Calculated properties

rev-vdW-DF2//r2SCAN+rVV10 predicts that the reaction [C4H4N]* + HfCl4 → Cl* + [C4H4N]HfCl3 at a full inhibitor layer of pyrrole (bound by pyrrole + OH* → C4H4N* + H2O; 3.3 per nm²) on amorphous HfO₂ with 6.7 OH/nm² (1.19 nm² periodic slab model) (remark: not checked against measurements; in the adsorbed product the ligand only bridges to the surface; one patch of a glass that a learned potential made; other bonds change too) has a reaction energy (from the separated reactants to the adsorbed products) of -0.76 eV.